wurtzite AlN, Sb dopant on a N site (Sb_N), total spin moment of 0 μB in the 0 charge state and 1 μB in the -1 charge state by HSE06 (remark: such values missed their lab check) => relaxation energy (charge 0, from the geometry of charge -1) 1.30 eV, Huang Rhys factor (charge 0, from the geometry of charge -1) 29, effective phonon energy (charge 0, along the 0/-1 configuration coordinate) 41 meV, effective phonon energy (charge -1, along the 0/-1 configuration coordinate) 42 meV, emission width at 0 K (hole capture at charge -1) 0.61 eV
zinc-blende GaP in F-43m, Ru on Ga's site, charge -1, spin 1, about C3v symmetry, nucleus: P with 1 Ru at 2.27 Å and 3 Ga at 2.36 to 2.37 Å, 2.27 Å from the atom with the most spin by HSE06 (remark: the ground state is unsure; the isotropic part lacks core polarization) => isotropic ³¹P hyperfine coupling a -39.6 MHz, axial ³¹P hyperfine coupling b (A∥ = a + 2b) -3.90 MHz
β-Si3N4(0001) with 6.0 NH2 and 6.0 NH per nm², band of the antisymmetric N-H stretch of weakly hydrogen-bonded NH2 bonded to Si (one mode per cell) at the reacting site after the step N-H* + Hf(NEtMe)4 → N-Hf(NEtMe)3* + HNEtMe, 1.5 nm² cell by rev-vdW-DF2 (remark: such values missed their lab check in r2SCAN+rVV10; the product may have lower forms) => harmonic wavenumber 3485 cm-1
MoF₆* + B* → MoF₅* + BF* on Mo(321) predosed to 16.2 B per nm², in-plane cell area 1.11 nm² by rev-vdW-DF2 (remark: this method missed its lab check on clean surfaces' barriers; the search may have missed a lower arrangement of the layer; the clean surface's value is doubtful; it binds differently on the clean surface) => energy of the transition state less that on the clean surface, both relative to the gas 1.77 eV
sapphire (Al₂O₃), defect pair of a C dopant on an O site and a C dopant on an O site (C_O–C_O), lowest formation energy configuration for each q by HSE06 (remark: the supercell may bias an open shell's anisotropy; not checked against measurements) => slope of the formation energy with tensile biaxial strain in the (001) plane (charge +1, Fermi level at the valence band top) -184 meV/%, slope of the formation energy with tensile strain under uniaxial stress along [100] (charge +1, Fermi level at the valence band top, minimum over orientations) -75 meV/%, slope of the formation energy with tensile strain under uniaxial stress along [100] (charge +1, Fermi level at the valence band top, maximum over orientations) -54 meV/%
α-quartz SiO2 in P3221, Te on O's site, charge +1, spin 1/2, about C1 symmetry, nucleus: Si with 3 O at 1.59 to 1.60 Å and 1 Te at 2.47 Å, 2.47 Å from the atom with the most spin, mean of 2 alike by DD-PBE0 on HSE06 geometries => net spin on the atom (in its Voronoi cell) 0.001 electrons
NbAl3 in I4/mmm, P trapped at a vacancy of Nb, P next to 8 Al, including the vacancy's formation, P taken from P2 gas, removed Nb referred to the pure element by PBEsol on rescaled r2SCAN geometries (remark: not checked against measurements) => solution energy (without zero-point energy) 1.49 eV, solution energy (with zero-point energy from r2SCAN) 1.52 eV
periclase (MgO), Au dopant on a Mg site (Au_Mg), total spin moment of 1 μB in the 0 charge state and 0 μB in the -1 charge state by HSE06 => transition level above valence band (0/-1) 3.42 eV, transition level below conduction band (0/-1) 3.12 eV
pristine (0001) facet of hexagonal-phase La₂O₃, N atom (bonded to 2 C and Hf, and to La of the surface; one of 3 alike) of intact adsorbed HfCp(NMe2)3, 0.83 nm⁻² coverage by HSE06 ΔSCF on r2SCAN+rVV10 geometries (remark: not checked against measurements; a little less sure, as it converged slowly) => core-level N 1s binding-energy shift (relative to N bonded to 2 C and Hf in gaseous HfCp(NMe2)3, a mean over 3 such atoms) -0.34 eV
TaN in P-62m, #189, Li diffusion by exchange with a vacancy, substitutional on the Ta site, paired with V_Ta by optB86b-vdW on r2SCAN geometries (remark: the same calculation in r2SCAN missed its lab check; may not be converged with the cell's size; a structure wasn't relaxed in its final electronic state) => activation energy of diffusion at a fixed vacancy concentration 4.57 eV
a-InZnO (In:Zn = 1:2), mean spectrum of 8 random O atoms, pristine structure from quench run 6, 1 eV line broadening, absolute energy scale set by the measured peak of ZnO by r2SCAN with a full core hole (remark: such values missed their lab check; a learned potential made the glass) => onset of the O K-edge absorption (where the cross-section reaches 0.25 Mb) 531.69 eV, centroid of the O K-edge absorption (over 528 to 548 eV) 538.38 eV, peak energy of the O K-edge absorption (1st of 2 peaks) 533.8 eV, peak energy of the O K-edge absorption (2nd of 2 peaks) 537.5 eV
rock salt Zn0.67Mg0.33O with La on 4.17% of the cation sites and compensating vacancies on 2.08% of the cation sites, stress-free, one quasi-random Zn29Mg16La2O48 cell by r2SCAN+rVV10 => volume per cation site 19.75 Å³